Calculated properties

Within rev-vdW-DF2, adsorbed MoI₄ on Mo(110) with preadsorbed H at 10.7 atoms/nm² (surface cell area 1.12 nm²) (remark: it may split as it lands) is found to have a shortest molybdenum-molybdenum bond from adsorbate to surface of 2.61 Å, a shortest I–Mo bond length between adsorbate and surface of 2.86 Å and a maximum Mo–I bond distance in the adsorbate of 2.88 Å.